## free-standing α-Ga$_2$O$_3$(10-10) thin film (corundum, R-3c, 10 cation layers), indexed on a 5.0 × 5.0 × 13.4 Å cell, bare
r²SCAN+rVV10 results
remark: this method missed its lab check
deviation of the cation interplanar spacing d_1,2 from its bulk value (planes indexed from the surface, averaged over the two film surfaces): -28.4 %
deviation of the cation interplanar spacing d_2,3 from its bulk value (planes indexed from the surface, averaged over the two film surfaces): 15.9 %
deviation of the cation interplanar spacing d_3,4 from its bulk value (planes indexed from the surface, averaged over the two film surfaces): -6.4 %
deviation of the cation interplanar spacing d_4,5 from its bulk value (planes indexed from the surface, averaged over the two film surfaces): 3.5 %
deviation of the cation interplanar spacing d_5,6 from its bulk value (planes indexed from the surface, averaged over the two film surfaces): -3.3 %

## vacuum-separated HfO$_2$ (010) slab containing 4 cation planes and constructed from the non-centrosymmetric orthorhombic structure (space group Pca2_1), polar axis c, with 2 × (O replaced by 2 F) on each face per 26 Å² cell
r²SCAN+rVV10 results
remark: not checked against measurements; it may have no barrier to the lower form; only metastable
interlayer relaxation between cation layers 1 and 2 relative to the bulk (numbered from the surface with the higher vacuum level): 0.5 %